First-principles data

## (110) facet of body-centred cubic W with 15.8 O atoms per 100 Å² placed on it at random and then annealed, averaged over 2 configurations, surface cell area 114 Å²
r²SCAN results
mean W-O nearest-neighbour distance for bonds between added atoms and the substrate: 2.06 Å